Simulation summary

RPBE on rescaled r2SCAN geometries gives interstitial H paired with F substituting for Cu in copper (Cu) (No. 225) (108-atom host supercell, defects separated by 2.09 Å, no host atom adjacent to both, 3 copper atoms next to the hydrogen) (remark: not checked against measurements) a binding energy of the complex (positive if association is favoured) of 0.070 eV.